DFT results

We ran optB86b-vdW on rhombohedral cesium germanium iodide (biaxially strained by -1% in the (11-20) plane) and found that its average electron effective mass is 0.20 m_0.
When SrCaC2O6 in No. 26 (biaxially strained by +0.75% in the (001) plane) is calculated with r²SCAN, the average electron effective mass is 1.04 m_0.
When CdHgZn3S5 in No. 160 (biaxially strained by -1.6% in the (0001) plane) is calculated with r²SCAN, the average electron effective mass is 0.16 m_0.
When magnesium phosphide (Mg3P2) in No. 164 is calculated with PBE+D3, the average electron effective mass is 0.34 m_0.
We ran GGA-PBEsol on Sc4InBN6 in No. 8 and found that its average electron effective mass is 0.64 m_0.
We ran GLLB-SC on chalcopyrite NaPN2 (biaxially strained by -1.6% in the (001) plane) and found that its average electron effective mass is 0.82 m_0.
When WSTe in No. 160 (P = 2 GPa) is calculated with vdW-DF-cx, the average electron effective mass is 0.43 m_0.
We ran GGA-PBE on CaMgZnN2 in No. 13 (at the lattice parameters of SrMgZnN2) and found that its average electron effective mass is 0.13 m_0.
When In3GaTe2S2 in No. 156 (biaxially strained by +0.75% in the (0001) plane) is calculated with r²SCAN, the average electron effective mass is 0.14 m_0.
We ran r²SCAN on CdMg3S2Te2 in No. 35 and found that its average electron effective mass is 0.24 m_0.
When GeSi3O8 in No. 12 is calculated with r²SCAN+D3(BJ), the average electron effective mass is 0.47 m_0.
When Pb7Se6Te in C2/m is calculated with r²SCAN (remark: doubtful), the average electron effective mass is 0.15 m_0.
We ran GGA-PBE on Pb7S4Se3 in R-3m (+2.25% uniaxial strain along [0001]) and found that its average electron effective mass is 0.15 m_0.
When KScTi2O6 in No. 38 is calculated with GGA-PBEsol (remark: doubtful), the average electron effective mass is 1.82 m_0.
When InGaAl4N6 in No. 8 (-3% biaxial strain parallel to (010), zero out-of-plane strain) is calculated with GGA-PBE, the average electron effective mass is 0.28 m_0.
When Ga8TeSe7 in No. 156 is calculated with PBE+D3(BJ), the average electron effective mass is 0.10 m_0.